DFT results

α-cristobalite SiO2(101) surface with 4.9 single silanols/nm², etch step (*O)3SiF + HF(g) + iPrOH(g) → (*O)2SiF2 + *OH + CH3(CH(CH3)(OH))(g) (HF breaking the Si-O back bond, with iPrOH as the proton's relay), cell area 1.63 nm² / r2SCAN+rVV10 (remark: charges from the smooth valence density) / Bader charge of the reacting Si atom at the transition state: 3.27 e / Bader charge of the reacting F atom at the transition state: -0.85 e
a-Si3N4 with 4.3 NH2/nm² and 4.3 NH/nm², reaction MoOF4 → MoOF3* + F* (opening one of the surface's Si-N bonds), surface cell area 1.16 nm² / r2SCAN+rVV10 (remark: one patch of a glass that a learned potential made; the slab has a lower form) / Bader charge of the reacting Si atom at the transition state: 3.17 e / Bader charge of the reacting N atom at the transition state: -1.84 e / Bader charge of the reacting Mo atom at the transition state: 2.97 e / Bader charge of the reacting F atom at the transition state: -0.74 e